When a neutral N vacancy (site 1 of 4) in Hf5ZrN4O6 (Cm) (32-atom cell, from the pure elements) is calculated with r2SCAN meta-GGA (remark: doubtful), the defect formation enthalpy ΔH_f is 5.02 eV. When As substituting for Se in a sheet of BiSeBr (1 in 12) is calculated with HISS (remark: doubtful), the E_vac − E_CBM is 5.84 eV. We ran r2SCAN meta-GGA on the (100) surface of PtPd3 (I4/mmm) (7.8 Å film) and found that its surface energy σ is 1.80 J/m². When a Pb substitutional on In (site 2 of 2) in Sc3In2AlN6 (No. 38) (12.5% Pb substitution) is calculated with r²SCAN+rVV10, the theoretical largest eigenvalue gap in the neighborhood of the Fermi level is 1.377 eV and the theoretical HOMO-LUMO gap is 0.000 eV.